Calculated properties

| compound | space group | functional | elastic shear modulus [GPa] | Young's modulus (Y) [GPa] |
|---|---|---|---|---|
| TaAu2 | I4/mmm | DFT-r2SCAN | 27 | 78 |